Computed values

2-atom Mo cluster on F-covered Si(100)-(2×1), each dimer atom bearing one F, lowest-energy structure found, surface reactions included / DFT (PBEsol) (remark: the same calculation in r2SCAN+rVV10 missed its lab check; an atom lies within the surface; it reacts with the surface, and a lower structure may well be missing) / energy per atom relative to the bulk metal 2.26 eV / cohesive energy per atom of the adsorbed cluster, including its bonding to the surface, vs. free atoms (positive = bound) 4.86 eV
a 3-atom W cluster on α-cristobalite SiO2(101) with 4.9 NH2 per nm², lowest form found, unreacted with the surface / rev-vdW-DF2 (remark: the same calculation in r2SCAN+rVV10 missed its lab check; rests on an intact structure that is metastable against reacting with the surface; the surface is metastable, as it has a lower form) / energy per atom relative to the bulk metal 4.37 eV / cohesive energy per atom of the adsorbed cluster, including its bonding to the surface, vs. free atoms (positive = bound) 4.37 eV
3-atom W cluster on chlorinated monoclinic HfO2(-111), with 2.3 terminal Cl and 6.9 bridging Cl per nm², lowest-energy structure found, surface reactions included / r2SCAN+rVV10 (remark: this method missed its lab check; it reacts with the surface, and a lower structure may well be missing) / energy per atom relative to the bulk metal 3.50 eV / cohesive energy per atom of the adsorbed cluster, including its bonding to the surface, vs. free atoms (positive = bound) 4.85 eV
2-atom platinum cluster on an unsupported MoS2 monolayer with one out of 16 upper-layer S atoms missing, most stable structure located, not reacted with the substrate / DFT (PBEsol) (remark: the same calculation in r2SCAN+rVV10 missed its lab check; a much lower form may have been missed; the flat form isn't level) / energy per atom relative to the bulk metal 1.45 eV
2-atom Mo cluster on TiN(111), with a full layer of O in the places of the next N, and H on one O in three, most stable structure located, not reacted with the substrate / DFT (PBEsol) (remark: the same calculation in r2SCAN+rVV10 missed its lab check; an idealized termination) / energy per atom relative to the bulk metal 3.88 eV / cohesive energy per atom of the adsorbed cluster, including its bonding to the surface, vs. free atoms (positive = bound) 3.24 eV